Computed values

Task: estimate the r2SCAN+rVV10 result for Cu (111) (Fm-3m) on top of Pt₂Si₃ (0001) (P6₃/mmc).
Answer: work of separation 2.71 J/m², shortest distance across 2.23 Å and contact potential 0.517 eV

Task: estimate the r2SCAN+rVV10 result for V₃B₂ (201) (P4/mbm) on top of SnO₂ (100) (P4₂/mnm).
Answer: shortest distance across 1.41 Å and interface dipole -1.35 eV